DFT results

## film of GeSe(100) on CdSnAs2(110)
r2SCAN+rVV10 with HSE06 band edges results
valence band step from the substrate to the film: 0.0144 eV
conduction band step from the substrate to the film: 1.15 eV

## TiCo4Ga3 (No. 139)
r²SCAN results
ρ: 8.53 g/cm^3
energy above the convex hull of competing phases: 5 meV atom⁻¹
atomization energy per atom: 4.36 eV/atom
Fermi-level density of states: 0.28 per eV per atom

## TiS3(001)/Ag2SO4(111)
r2SCAN+rVV10 results
work of separation W_sep: 0.520 J m⁻²
minimum atom–atom distance between film and substrate: 2.50 angstrom
interface dipole: -0.516 eV

## cubic CdSe(111)A/Cr2O3(0001)
r2SCAN+rVV10 results
work of separation W_sep: 0.736 J m⁻²
minimum atom–atom distance between film and substrate: 2.35 angstrom
interface dipole: 0.246 eV

## MgHgSe2 (I-42d), (110) surface
r²SCAN results
ionization potential: 6.1 eV

## monoclinic ZrO2(110) covered by NiB(010)
r2SCAN+rVV10 with HSE06 band edges results
remark: this method failed a lab check: a barrier's change between two metals on one substrate
ΦBn: 2.10 eV
ΦBp: 3.10 eV

## film of AlInP2(100) [zincblende (110)] on BaMoO4(001), coincidence cell 2
r2SCAN+rVV10 with HSE06 band edges results
valence band step from the substrate to the film: 3.64 eV
conduction band step from the substrate to the film: 0.303 eV

## P63/mmc CrSb(10-10) on F-43m GaP(100)
r2SCAN+rVV10 results
minimum atom–atom distance between film and substrate: 2.37 angstrom

## Al(100)/CrB(010), coincidence cell 3
r2SCAN+rVV10 results
work of separation W_sep: 4.59 J m⁻²
minimum atom–atom distance between film and substrate: 2.26 angstrom
ΔΦ (film relative to the substrate): -0.00660 eV

## ZrSi2(010)/In2O3(100)
r2SCAN+rVV10 results
minimum atom–atom distance between film and substrate: 1.76 angstrom

## film of LaYO3(100) on MgGeP2(001), coincidence cell 2
r2SCAN+rVV10 with HSE06 band edges results
valence band step from the substrate to the film: -2.35 eV
conduction band step from the substrate to the film: 1.92 eV

## K2PdCl6(111)/InGaO3(0001)
r2SCAN+rVV10 results
work of separation W_sep: 0.317 J m⁻²
minimum atom–atom distance between film and substrate: 2.74 angstrom
interface dipole: -0.297 eV

## film of SrCaSi(001) on Rb2Se3(110)
r2SCAN+rVV10 with HSE06 band edges results
valence band step from the substrate to the film: 0.798 eV
conduction band step from the substrate to the film: 0.0949 eV

## Ni(001) on AlF3(01−12) (rhombohedral trifluoride structure)
r2SCAN+rVV10 results
remark: this method failed a lab check: a work of adhesion's change between two substrates
work of separation W_sep: 0.550 J m⁻²
work of adhesion (capped at twice the metal surface energy): 0.552 J m⁻²
equilibrium wetting angle θeq: 144 degrees

## Ir3Si(001)/Sb2Te3(0001)
r2SCAN+rVV10 results
remark: this method failed a lab check: work of separation
work of separation W_sep: 2.08 J m⁻²

## Pb deposited on BeTe(001)
r2SCAN with HSE06 band edges results
remark: this method failed a lab check: a barrier's change between two contacts on one III–V crystal; this method failed a lab check: a barrier's change between two nitrides or other such compounds on Si or Ge
ΦBn: 1.87 eV
ΦBp: 0.540 eV